{"compound": "silicon", "system": "defect pair of an Au substitutional and a Ga substitutional (Au_Si–Ga_Si), net spin moment: 2 μB for charge 0, 1 μB for charge -1", "method": "DD-r2SCAN", "remark": "the spin is unsure; such barriers missed their lab check, and real ones can be far lower", "Marcus capture barrier (electron capture at charge 0) [eV]": 0.21, "Marcus capture barrier (hole capture at charge -1) [eV]": 0.50}
{"compound": "GaN(10-10) passivated with one NH₂ group per top-layer Ga and one H atom per top-layer N", "system": "reaction N-H* + WF6 → N-WF5* + HF (first ligand exchange), simulation box cross-sectional area: 0.99 nm2", "method": "HSE06-D3(BJ)//r2SCAN+rVV10", "remark": "not checked against measurements; other bonds change too", "reaction energy (from the separated reactants to the separated products) [eV]": -1.52, "reaction energy (from the separated reactants to the adsorbed products, before desorption) [eV]": -1.98, "desorption energy of the gaseous product [eV]": 0.46}
{"compound": "Ru(0001) with no preadsorbed species", "system": "band of the antisymmetric stretch of H bonded to Ru and Si (mixed with the symmetric stretch of H bonded to Ru and Si; 2 modes per cell) at the reacting site after the step SiH3(NiPr2) → SiH3* + NiPr2*, computational cell 1.0 nm² in area", "method": "r2SCAN+rVV10", "remark": "such values missed their lab check in r2SCAN+rVV10; the product may have lower forms", "harmonic wavenumber of the band's lowest mode [cm-1]": 922, "harmonic wavenumber of the band's highest mode [cm-1]": 938}
{"compound": "amorphous In-Zn-O with In:Zn = 1:1", "system": "Zn atom (bonded to 4 O; 3.58 Å from the defect) at an O vacancy holding one H (charge +1; as H on metal; the missing O was bonded to 1 In and 2 Zn; nearest metals Zn at 1.7 Å, Zn at 1.9 Å, In at 2.2 Å, Zn at 3.3 Å and Zn at 3.5 Å)", "method": "r²SCAN", "remark": "such values missed their lab check; a learned potential made the glass", "quadrupole coupling C_Q of ⁶⁷Zn [MHz]": 23.1, "field-gradient asymmetry η": 0.88}
{"compound": "sinoite (disilicon dinitride oxide)", "system": "Si-site Sc (Sc_Si), lowest-energy configuration for each charge state", "method": "DD-r2SCAN", "remark": "the supercell may bias an open shell's anisotropy; not checked against measurements", "lowest principal value of the elastic dipole (positive if it expands the crystal) (charge 0) [eV]": 2.5, "middle principal value of the elastic dipole (positive if it expands the crystal) (charge 0) [eV]": 15.4, "highest principal value of the elastic dipole (positive if it expands the crystal) (charge 0) [eV]": 17.8}
{"compound": "bare (111)-oriented nickel surface", "system": "ordered monolayer of the amine C12H27N (R-NH2 → RNH2*, R = dodecyl), grafting density 4.81 molecules/nm², 1 per simulation cell", "method": "BEEF-vdW on rev-vdW-DF2 geometries", "remark": "not checked against measurements; uncertain by about 0.2 μB", "change in the ferromagnetic slab's spin moment on coating [μB per molecule]": -0.2}
{"compound": "galena (PbS)", "space_group": "Fm-3m", "system": "Bi on Pb's site", "method": "r2SCAN+rVV10 with HSE06 band edges", "remark": "a further charge may be stable; this method missed its lab check", "highest stable charge [e]": 1, "lowest stable charge [e]": 0.00}
{"compound": "gas-phase DEA channel W(CO)₄ + e⁻ → W(CO)₃⁻ + CO", "method": "CCSD(T)//ωB97X-D3(BJ)", "remark": "not checked against measurements", "thermochemical threshold energy at 0 K [eV]": -0.11}
{"compound": "amorphous 3:2:1 indium-gallium-zinc oxide", "system": "O atom (bonded to 3 In and 1 Ga; to 2 In and 1 Ga without the defect; 3.63 Å from the defect) at interstitial H (charge -1; as H on metal; nearest metals In at 1.8 Å, In at 2.2 Å, Zn at 2.8 Å, In at 3.2 Å and Ga at 3.4 Å)", "method": "r²SCAN", "remark": "not checked against measurements; a learned potential made the glass; usually not the lowest form at this charge; without the cell's charged background, about 0.2 eV higher per unit of positive charge; with the core hole its sign may differ", "initial-state O 1s binding-energy shift (relative to its element's mean in the defect-free film) [eV]": 0.17, "initial-state O 1s binding-energy shift (relative to the same atom without the defect) [eV]": 0.21}
{"compound": "amorphous In-Ga-O with In:Ga = 1:2", "system": "H atom (neighbours Ga at 1.68 Å (which has 4 O), Ga at 1.72 Å (4 O); nearest O at 2.47 and 2.51 Å) at an O vacancy with one H 3.6 Å away (charge -1; as H on metal; the missing O was bonded to 1 In and 2 Ga; the metals nearest to the vacant site are In at 1.5 Å, Ga at 1.7 Å, In at 2.5 Å, Ga at 3.0 Å and Ga at 3.3 Å)", "method": "HSE06 on r2SCAN geometries", "remark": "such values missed their lab check, which had only other elements; a learned potential made the glass; metals trap two of the electrons, and in HSE06 such forms are almost never as stable as charge +1", "quadrupole coupling C_Q of ²H [MHz]": 0.092, "field-gradient asymmetry η": 0.18}
{"compound": "amorphous 1:4:1 indium-gallium-zinc oxide", "system": "O atom (bonded to 3 Ga at 1.83 to 1.96 Å), defect-free, melt-quenched sample 8", "method": "r2SCAN with semicore states", "remark": "such values missed their lab check; a learned potential made the glass", "quadrupole coupling C_Q of ¹⁷O [MHz]": 4.71}
{"compound": "gallium(III) arsenide", "system": "As-site Sn (Sn_As), charge 0, spin 1/2, about C1 symmetry, nucleus: Ga with 3 As at 2.45 to 2.46 Å and 1 Sn at 2.54 Å, 2.54 Å from the atom with the most spin", "method": "DD-PBE0 on HSE06 geometries", "remark": "probably depends on the cell's size; sensitive to the k-mesh; rough, as it's sensitive to the k-mesh; the isotropic part lacks core polarization", "isotropic ⁶⁹Ga hyperfine coupling a [MHz]": -32.4, "axial ⁶⁹Ga hyperfine coupling b (A∥ = a + 2b) [MHz]": -0.80}